First-principles data

The (010) surface of Ga3NP2 (Imm2) (10.9 Å film) was studied in mBEEF, where its calculated minimum vertical band gap equals 0.793 eV. A (001)-oriented film of TiO₂ (roughly 7 Å in thickness, outermost Ti sites occupied by Hf) was studied in HSE06, where its calculated minimum vertical band gap equals 3.721 eV. The (010) surface of Rb₄Au₂O (C2/m, #12) (film 10.8 angstroms in thickness) was studied in vdW-DF-cx, where its calculated minimum vertical band gap equals 0.841 eV. Within HSE06, the (100) surface of CsBr₂ (I4/mmm, #139) (film 12.2 angstroms in thickness) is found to have a calculated minimum vertical band gap of 2.584 eV. Within PBEsol, the (001) surface of BaAgSbSe₃ (P2₁/m, #11) (film 9.0 angstroms in thickness) is found to have a calculated minimum vertical band gap of 1.338 eV. The (100) surface of TiGeO₄ (I-4m2, #119) (film 3.7 angstroms in thickness) was studied in HSE06, where its calculated minimum vertical band gap equals 5.608 eV. Within HSE06, the (001) surface of BaSnS₃ (Pnma, #62) (film 14.5 angstroms in thickness) is found to have a calculated minimum vertical band gap of 1.999 eV. The (100) surface of InPS₂Se₂ (C2, #5) (film 11.8 angstroms in thickness) was studied in HSE06, where its calculated minimum vertical band gap equals 2.636 eV. Within GW (G0W0@r2SCAN), the (001) surface of AgBO₂ (C2/c, #15) (film 3.8 angstroms in thickness) is found to have a calculated minimum vertical band gap of 6.777 eV. Within HSE06, the (100) surface of RbNaZnS₂ (C2/c, #15) (film 10.1 angstroms in thickness) is found to have a calculated minimum vertical band gap of 2.548 eV. Within HSE06, the (100) surface of Al₂PAs (Pca2₁, #29) (film 13.6 angstroms in thickness) is found to have a calculated minimum vertical band gap of 2.057 eV. Within HSE06+D3, PtS2Cl2 (C2/m) is found to have a calculated minimum vertical band gap of 1.405 eV.